## α-gallium nitride, arsenic-for-nitrogen substitution neighboring a nitrogen interstitial (As<sub>N</sub>–N<sub>i</sub>), net spin 0 μB at charge +1 and 1 μB at charge 0, in a metastable form at charge +1
HISS results
remark: the pair isn't bound at some charges; such barriers missed their lab check, and real ones can be far lower
classical barrier for electron capture at charge state +1 (configuration-coordinate diagram): 1.37 eV
Marcus barrier for conduction-band electron capture by the +1 charge state: 1.51 eV
ΔE<sub>b</sub> for hole capture, q = 0 (classical, from potential energy curves along the configuration coordinate): 0.90 eV
Marcus barrier for valence-band hole capture by the 0 charge state: 0.73 eV

## Rh Σ5 (001) twist GB (fcc) with Cr, one solute atom per 0.72 nm²
RPBE results
remark: only its sign in r2SCAN was checked against measurements
change in ideal work of separation per segregant atom, Rice-Wang thermodynamic model, segregant at its most favourable site on either fracture surface (negative if embrittling): -0.14 eV

## cubic Sc2O3 (Ia-3), Mg on Sc's site next to a vacancy of O, charge +1, on the Sc site with 6 O at 2.08 to 2.16 Å
DFT (r2SCAN) results
remark: such values missed their lab check
ΔE<sub>B</sub>(O 1s) w.r.t. perfect bulk (initial-state approx., 1 atom, 3.3 Å from defect center): 0.55 eV
ΔE<sub>B</sub>(O 1s) w.r.t. perfect bulk (initial-state approx., 1 atom, 4.4 Å from defect center): 0.29 eV
ΔE<sub>B</sub>(O 1s) w.r.t. perfect bulk (initial-state approx., 1 atom, 4.5 Å from defect center): 0.46 eV
ΔE<sub>B</sub>(O 1s) w.r.t. perfect bulk (initial-state approx., 1 atom, 4.7 Å from defect center): 0.55 eV
ΔE<sub>B</sub>(O 1s) w.r.t. perfect bulk (initial-state approx., 1 atom, 5.1 Å from defect center): 0.52 eV

## bare (110)-oriented copper surface, C atom (in C2H6N; bonded to 3 H and N; one of 2 alike) of the adsorbed product of the step SiMe3(NMe2) → SiMe3* + NMe2*, coverage 0.93 per nm²
r²SCAN ΔSCF on r²SCAN+rVV10 geometries results
remark: its lab check passed, but had no case like this; the product may have lower forms
C 1s binding energy (referenced to the Fermi level, calibrated to one measured line): 284.90 eV

## O vacancy near the interface of amorphous Al<sub>2</sub>O<sub>3</sub> on cubic bixbyite In<sub>2</sub>O<sub>3</sub>(001), 0.0 Å into the amorphous Al2O3 from interface 2, at a site bonded to 2 Al + 2 In, Fermi level at the VBM of bixbyite In2O3, against O2 molecules
hybrid DFT (HSE06) results
remark: one site in one model; includes a wider rearrangement of the stack; not converged with the cell's size; a lower structure may be missing; not checked against measurements
defect formation energy in charge state +2: -0.80 eV

## amorphous Ga-Zn oxide (Ga:Zn = 5:1), O atom (bonded to 3 Ga; 2.66 Å from the defect) at an O vacancy (charge 0; the missing O was bonded to 3 Ga; nearest metals Ga at 1.3 Å, Ga at 1.4 Å, Ga at 3.0 Å, Ga at 3.2 Å and Ga at 3.5 Å)
LAK on r²SCAN geometries results
remark: such values missed their lab check; a learned potential made the glass; includes a lasting rearrangement of the glass
nuclear quadrupole coupling constant C_Q of ¹⁷O: 6.21 MHz

## beta-silicon nitride, titanium-for-silicon substitution neighboring a hydrogen interstitial (Ti<sub>Si</sub>–H<sub>i</sub>), net spin 0 μB at charge +1 and 1 μB at charge 0, in a metastable form at charge 0
DD-r²SCAN results
remark: such values missed their lab check
reorganisation energy λ for q = +1, starting at the q = 0 equilibrium geometry: 0.85 eV
HR factor, q = +1, starting at the q = 0 geometry: 11
ħΩ (charge +1, +1/0 configuration coordinate): 69 meV
reorganisation energy λ for q = 0, starting at the q = +1 equilibrium geometry: 0.85 eV
HR factor, q = 0, starting at the q = +1 geometry: 11
ħΩ (charge 0, +1/0 configuration coordinate): 66 meV

## Ga vacancy near the interface of Si<sub>3</sub>N<sub>4</sub> on the polar faces of Al<sub>0.25</sub>Ga<sub>0.75</sub>N, 5.8 Å into the Al0.25Ga0.75N from interface 1, the metal face, (0001), of Al0.25Ga0.75N against Si3N4, at a site bonded to 4 N
hybrid DFT (HSE06) results
remark: one site in one model
total spin magnetisation in charge state -2: 1 μ_B
shortest N···N separation across the vacancy, charge state -2: 3.44 Å
largest Hirshfeld atomic magnetic moment, on N, in charge state -2: 0.75 μ_B

## product complex for the gas-phase ligand-exchange reaction Ta(CH<sub>3</sub>)F<sub>4</sub> + Al(CH<sub>3</sub>)<sub>3</sub> → Ta(CH<sub>3</sub>)<sub>2</sub>F<sub>3</sub> + Al(CH<sub>3</sub>)<sub>2</sub>F, singlet
ωB97X-D3(BJ) results
Ta–F distance (bond broken in the reaction): 2.20 Å
Mayer bond order of the reaction's scissile Ta–F bond: 0.36
Al–C distance (bond broken in the reaction): 3.70 Å
Mayer bond order of the reaction's scissile Al–C bond: 0.00
Ta-C bond distance (bond that forms during the reaction): 2.15 Å
MBO of the Ta–C bond that forms in the reaction: 1.14

## rhombohedral BaTiO3 (R3m), interstitial Ni
r²SCAN with HSE06 band edges results
remark: a lower state may be missing; less sure for a partly filled d or f shell; the host's gap is unsure
(+1/0) CTL above the VBM: 3.76 eV
(+1/0) CTL below the CBM: 0.20 eV

## zinc-blende BN, Zn on B's site next to a vacancy of B, in the lowest form on its migration path
hybrid DFT (HSE06) results
remark: the pair may not be bound; not checked against measurements
algebraically smallest eigenvalue of P<sub>ij</sub>, the elastic dipole tensor, in the -4 charge state with E<sub>F</sub> at the valence-band edge (positive if the crystal expands): 36.0 eV
P<sub>2</sub> (principal elastic dipole components ordered P<sub>1</sub> ≤ P<sub>2</sub> ≤ P<sub>3</sub>, positive = expansive), q = -4, E<sub>F</sub> = E<sub>VBM</sub>: 36.5 eV
largest eigenvalue of the defect force-dipole tensor at charge -4, with the Fermi level at the valence band edge (positive when the defect expands the lattice): 37.3 eV

## a-InZnO (In:Zn = 1:1), Zn atom (bonded to 4 O; 2.99 Å from the defect) at an O vacancy (charge 0; the missing O was bonded to 2 In and 2 Zn; nearest metals In at 1.4 Å, Zn at 1.7 Å, In at 2.6 Å, Zn at 2.7 Å and Zn at 3.0 Å)
HSE06 on r²SCAN geometries results
remark: such values missed their lab check; a learned potential made the glass; it may ionize in a larger cell
zinc-67 quadrupolar coupling C_Q: 19.1 MHz

## third intermediate in the aqueous cleavage of the Si-N bond of SiCl(OH)2-NHSiH3 (a cluster model of nitride with leftover Cl) by F⁻ with NH4⁺, 3 further explicit waters, etchant at 1 mol/L, its parts already together, associative path; at this point: adduct
ωB97M-V/SMD//B3LYP-D4 results
Si-N WBO (bond to leaving group): 0.42
q<sub>IAO</sub>(central Si): 1.79 e
IAO partial charge of the leaving nitrogen atom: -0.94 e
new-bond Si–F Wiberg index: 0.57

## ordered GeSe<sub>0.75</sub>S<sub>0.25</sub> (P-1), silicon interstitial (Si<sub>i</sub>), an ordered alloy
hybrid DFT (HSE06) results
nearest-neighbor Si-S distance (charge state +4): 2.14 Å
nearest-neighbor Si-S distance (charge state +2): 2.14 Å
nearest-neighbor Si-S distance (charge state 0): 2.15 Å
nearest-neighbor Si-S distance (charge state -2): 2.12 Å

## S-covered Ag(111) at a coverage of 13.9 S atoms/nm², starting from the clean surface, 0.86 nm² cell
r²SCAN+rVV10 results
remark: a rebuilt layer, which a real surface needn't reach
mean Bader charge of lifted surface Ag bonded to 2 S from the added atoms, before modification: -0.01 e
mean Bader charge after the modification, lifted surface Ag bonded to 2 S of the added atoms: 0.32 e
average length of the intact Ag–Ag back bonds before surface modification, for a lifted surface Ag that binds 2 added S: 2.881 Å
post-modification mean bond distance of intact back bonds to Ag for lifted surface Ag coordinated by 2 added S: 2.984 Å

## Ge dangling bond back-bonded to three Si atoms near the SiO<sub>2</sub>/relaxed Si<sub>0.75</sub>Ge<sub>0.25</sub>(001) interface, 0.5 Å into the Si0.75Ge0.25 from interface 2, total charge +1, reaction: Ge-H → bare Ge + H in a nearby bond
HISS results
remark: one path at one site in one model; the products have a lower arrangement; the same calculation in HSE06 missed its lab check
energy of the final state relative to the neutral passivated site alone and a hole at the valence-band edge of Si<sub>0.75</sub>Ge<sub>0.25</sub>: 1.73 eV

## hafnon (hafnium silicate), yttrium-for-hafnium substitution neighboring a hydrogen interstitial (Y<sub>Hf</sub>–H<sub>i</sub>), in its lowest form at each charge
DFT (r2SCAN) results
remark: not checked against measurements
relaxation volume ΔV<sub>rel</sub> of the 0 charge state: 9.8 Å^3
rate of change of formation energy with (001) in-plane biaxial tensile strain at charge 0: -194 meV/%
lowest slope of formation energy vs. tensile strain among defect orientations, uniaxial stress along [100], charge 0: -114 meV/%
highest slope of formation energy vs. tensile strain among defect orientations, uniaxial stress along [100], charge 0: -71 meV/%

## reaction Zr(CH3O)(MeCp)2(CH3)* + H* → Zr(CH3O)(MeCp)2* + CH4* on Si-terminated ZrSi2(021) (axes c < a < b)
RPBE//rev-vdW-DF2 results
remark: the saddle is only one stage's, and another may be higher; DFT didn't follow the whole path
activation energy E<sub>a</sub> (reference: reactants adsorbed separately): 1.41 eV

## Al(C<sub>2</sub>H<sub>5</sub>)I<sub>2</sub> adsorbate on D0₂₃-type ZrAl<sub>3</sub>(110), Al termination
rev-vdW-DF2 results
remark: some starts fell apart, so it may be short-lived
shortest Al–Zr bond length between adsorbate and surface: 2.89 Å
shortest aluminum-aluminum bond from adsorbate to surface: 3.01 Å
shortest I–Al bond length between adsorbate and surface: 2.69 Å
Al–C bond length in the adsorbate: 2.00 Å
r(C–C) within the adsorbate: 1.53 Å
largest Al-I bond length inside the adsorbate: 2.98 Å

## α-quartz SiO<sub>2</sub>(10-10) with 7.6 vicinal silanols per nm², etch step (*O)3SiF + H2O(g) → (*O)2SiF(OH) + *OH (H2O breaking the Si-O back bond), 1.31 nm² cell
transition-state theory on r²SCAN+rVV10 results
remark: this method missed its lab check on barriers
common logarithm of the rate in s⁻¹ per empty site for crossing the barrier from the gas at 1 Torr and 250 °C: -5.6
common logarithm of the rate in s⁻¹ per empty site for crossing the barrier from the gas at 1 Torr and 600 °C: -2.7
log10(k/s⁻¹) for barrier crossing from the adsorbed state at 25 °C: -13.2
log10(k/s⁻¹) for barrier crossing from the adsorbed state at 250 °C: -2.4
log10(k/s⁻¹) for barrier crossing from the adsorbed state at 600 °C: 3.3

## Si(SiH<sub>3</sub>)F<sub>2</sub>-SiH<sub>3</sub> cluster (model of silicon) at the intermediate of aqueous oxidation of its Si-Si bond by H<sub>2</sub>O<sub>2</sub>, 4 further explicit waters, etchant at 1 mol/L, multistep oxidation; at this point: adduct
B3LYP-D4/C-PCM results
Si–Si distance to the leaving group: 2.365 Å
Si–O bond distance (new bond): 1.837 Å
angle θ between the newly formed bond and the bond to the leaving group (LG): 87 deg

## platinum dialuminide (Fm-3m), migration of the nitrogen interstitial, under 1 bar each of NH3 and H2, as if the solution stayed dilute and no compound formed
r²SCAN+rVV10 + harmonic transition-state theory on rescaled r²SCAN geometries and vibrations results
remark: not checked against measurements; the lowest interstitial has a host atom off its site, which may take a high barrier to reach; in the undisturbed crystal it would dissolve less, bind to vacancies much more strongly and perhaps move faster; beyond the dilute limit, so only a formal value
log10 P (permeability in atoms/m/s, T = 800 °C): 13.5

## a-InGaO (In:Ga = 1:5), Ga atom (bonded to 4 O at 1.85 to 1.89 Å) (the 2nd highest in coupling of 3 such), defect-free, quenched sample 7
DFT (r2SCAN) results
remark: such values missed their lab check; a learned potential made the glass
NQCC C_Q for Ga-71: 17.1 MHz
asymmetry parameter of the nuclear quadrupole interaction: 0.68

## ZnInGaO4 (R3m), Mn on Ga's site, ordered model, neutral, 4 unpaired electrons
DFT (r2SCAN) results
distance of the manganese atom from its nominal lattice position: 0.01 Å